Computed values

With optB86b-vdW on r²SCAN geometries, we obtain for Ni dissolved in hexagonal NbN in P6̄m2 (element-rich limits at μi = μi(pure element) or where a vacancy formation energy reaches zero, other compounds neglected) (remark: the same calculation in r2SCAN missed its lab check) an activation energy for Nb-vacancy-mediated diffusion at equilibrium under Nb-rich conditions, referenced to the most stable site of 5.93 eV, an equilibrium Ea for N-vacancy-assisted diffusion from the ground-state site, Nb-rich of 4.78 eV, an equilibrium Ea for Nb-vacancy-assisted diffusion from the ground-state site, N-rich of 3.26 eV and an activation energy for N-vacancy-mediated diffusion at equilibrium under N-rich conditions, referenced to the most stable site of 12.79 eV. With optB86b-vdW on r²SCAN geometries, we obtain for dissolved Li in NbC in Fm-3m (rich limits set by the pure elements or spontaneous vacancies, ignoring other compounds) (remark: the same calculation in r2SCAN missed its lab check; may not be converged with the cell's size; this route is in doubt) an activation energy for Nb-vacancy-mediated diffusion at equilibrium under Nb-rich conditions, referenced to the most stable site of 8.19 eV and an equilibrium Ea for Nb-vacancy-assisted diffusion from the ground-state site, C-rich of 8.07 eV.